{"formula": "Br2COS", "sg": "P21/c", "xc": "rVV10", "lowest ω_opt(Γ) (< 0 if imaginary) [cm-1]": 31.17}
{"formula": "As2Ba6K3O3Sb", "sg": "C2/m", "xc": "MACE-MPA-0 (machine-learned potential)", "lowest ω_opt(Γ) (< 0 if imaginary) [cm-1]": -29.93}
{"formula": "CaInBr3", "sg": "R3m", "xc": "GGA-PBEsol", "lowest ω_opt(Γ) (< 0 if imaginary) [cm-1]": 16.29, "⟨ε_∞⟩": 3.615, "mean long-wavelength refractive index": 1.901, "refractive index difference n_e − n_o": 0.009}
{"formula": "wurtzite cadmium sulfide", "sg": "P63mc", "case": "+2% (10-10) biaxial strain, out-of-plane dimension fixed", "xc": "GGA-PBEsol", "lowest ω_opt(Γ) (< 0 if imaginary) [cm-1]": 47.48}
{"formula": "CoIn8Zr2", "sg": "P4/mmm", "xc": "PET-OMat-S (machine-learned potential)", "lowest ω_opt(Γ) (< 0 if imaginary) [cm-1]": 49.76}
{"formula": "O5TaW", "sg": "C2/c", "xc": "SevenNet-0 (machine-learned potential)", "lowest ω_opt(Γ) (< 0 if imaginary) [cm-1]": -249.9}
{"formula": "NaIBr2", "sg": "R-3m", "xc": "PET-OMat-S (machine-learned potential)", "lowest ω_opt(Γ) (< 0 if imaginary) [cm-1]": 49.42}
{"formula": "BiHfMg", "sg": "P4/nmm", "xc": "GGA-PBEsol", "lowest ω_opt(Γ) (< 0 if imaginary) [cm-1]": 65.51}
{"formula": "BaHgSiSr", "sg": "F-43m", "xc": "BEEF-vdW", "lowest ω_opt(Γ) (< 0 if imaginary) [cm-1]": 64.78}
{"formula": "KTlCdSnS4", "sg": "I222", "xc": "GGA-PBEsol", "lowest ω_opt(Γ) (< 0 if imaginary) [cm-1]": 31.28, "⟨ε_∞⟩": 6.719, "mean long-wavelength refractive index": 2.592}
{"formula": "Ag4La5Sn", "sg": "P4/mmm", "xc": "PET-OMAD-S (machine-learned potential)", "remark": "doubtful: it relaxed to a cell whose proportions differ from the given one's by over 8%", "lowest ω_opt(Γ) (< 0 if imaginary) [cm-1]": 26.59}
{"formula": "Au5Ir", "sg": "Cmmm", "xc": "SevenNet-0 (machine-learned potential)", "lowest ω_opt(Γ) (< 0 if imaginary) [cm-1]": 48.04}
{"formula": "InAlPAs", "sg": "Pmm2", "xc": "r²SCAN", "lowest ω_opt(Γ) (< 0 if imaginary) [cm-1]": 85.41}
{"formula": "ordered Ga0.5Al1.5BN3", "sg": "P3m1", "xc": "PET-OMat-S (machine-learned potential)", "lowest ω_opt(Γ) (< 0 if imaginary) [cm-1]": 101.6}
{"formula": "Pd3Ni5", "sg": "Cmmm", "xc": "SevenNet-l3i5 (machine-learned potential)", "lowest ω_opt(Γ) (< 0 if imaginary) [cm-1]": 83.39}
{"formula": "HfPt2Se3Te3", "sg": "P3m1", "xc": "rVV10", "lowest ω_opt(Γ) (< 0 if imaginary) [cm-1]": 22.03}
{"formula": "Ta5Fe", "sg": "P4/mmm", "xc": "GGA-PBEsol", "lowest ω_opt(Γ) (< 0 if imaginary) [cm-1]": 62.69}
{"formula": "GeO10SnZr3", "sg": "R3m", "xc": "MACE-MPA-0 (machine-learned potential)", "lowest ω_opt(Γ) (< 0 if imaginary) [cm-1]": -147.9}
{"formula": "HKSe", "sg": "Cc", "xc": "PET-OMAD-S (machine-learned potential)", "lowest ω_opt(Γ) (< 0 if imaginary) [cm-1]": 33.72}
{"formula": "CaSe3Si", "sg": "Pm-3m", "xc": "GAM", "lowest ω_opt(Γ) (< 0 if imaginary) [cm-1]": -153.0}
{"formula": "TlMnF6", "sg": "R-3", "xc": "GGA-PBEsol", "lowest ω_opt(Γ) (< 0 if imaginary) [cm-1]": 83.02}
{"formula": "CuCdZn2O4", "sg": "P3m1", "xc": "MACE-MPA-0 (machine-learned potential)", "lowest ω_opt(Γ) (< 0 if imaginary) [cm-1]": 37.54}
{"formula": "Bi2CaO8Sn", "sg": "Cmmm", "xc": "GGA-PBEsol", "lowest ω_opt(Γ) (< 0 if imaginary) [cm-1]": 58.02}
{"formula": "PdAgCuS4", "sg": "Imma", "xc": "MACE-MPA-0 (machine-learned potential)", "lowest ω_opt(Γ) (< 0 if imaginary) [cm-1]": 31.84}
{"formula": "C2NTi3", "sg": "Immm", "xc": "GFN1-xTB (tight binding)", "lowest ω_opt(Γ) (< 0 if imaginary) [cm-1]": 210.7}
{"formula": "AsLa2Mg2Sb2", "sg": "I4/mmm", "xc": "GGA-PBEsol", "lowest ω_opt(Γ) (< 0 if imaginary) [cm-1]": -94.53}
{"formula": "MnFeAu4Ga2", "sg": "P4/mmm", "xc": "r²SCAN", "lowest ω_opt(Γ) (< 0 if imaginary) [cm-1]": 21.34}
{"formula": "CNb2Si2Y2", "sg": "C2/m", "xc": "PET-OMat-S (machine-learned potential)", "lowest ω_opt(Γ) (< 0 if imaginary) [cm-1]": 125.9}
{"formula": "Sb4Se7Sn", "sg": "P-3m1", "xc": "rev-vdW-DF2", "lowest ω_opt(Γ) (< 0 if imaginary) [cm-1]": 19.68}
{"formula": "Fe5Al3", "sg": "Cmmm", "xc": "r²SCAN", "remark": "doubtful: it relaxed to a cell whose proportions differ from the given one's by over 8%", "lowest ω_opt(Γ) (< 0 if imaginary) [cm-1]": -39.01, "R at 589 nm [%]": 50.41, "refractive index at 589 nm": 3.047, "589 nm extinction coefficient": 2.864, "refractive index at 193 nm": 1.910, "193 nm extinction coefficient": 2.002}
{"formula": "ordered Sn0.5Ge2.5N4", "sg": "F-43m", "xc": "GGA-PBEsol", "lowest ω_opt(Γ) (< 0 if imaginary) [cm-1]": 148.7, "⟨ε_∞⟩": 7.324, "mean long-wavelength refractive index": 2.706, "refractive index difference n_e − n_o": 0.000}
{"formula": "Ga4Hg2In", "sg": "C2/m", "xc": "PET-MAD-S 1.6 (machine-learned potential)", "lowest ω_opt(Γ) (< 0 if imaginary) [cm-1]": 17.36}